{"formula": "Zn4SnSiO8", "sg": "F-43m", "xc": "PBEsol", "mean electronic dielectric constant ε∞": 4.628, "orientationally averaged refractive index in the long-wavelength limit": 2.151, "double refraction (ne − no)": 0.000}
{"formula": "L11 NiCu", "case": "(10-10) surface plane, 4.3 Å film", "xc": "PBEsol", "avg. NN distance rNN [Å]": 2.367, "height difference between the highest and lowest nuclei in the film [Å]": 3.305, "closest atom–atom distance [Å]": 2.339}
{"formula": "chalcopyrite CdSnAs2", "case": "(110) surface plane, 6.5 Å film", "xc": "PBEsol+D3(BJ)", "CBM depth below vacuum [eV]": 4.66, "observed": "CdSnAs2 (I-42d): electron affinity 4.9 eV"}
{"formula": "hexagonal Ge3Hf3N8", "sg": "P-6", "case": "aluminum replacing germanium, 1 in 6", "xc": "PET-OMat-S (machine-learned potential)", "substitution energy [eV]": -1.38}